Calculated properties

With DFT-PBEsol, we obtain for Cs2 La2 S1 Se3 (P3m1) a calculated smallest direct gap of 2.355 eV.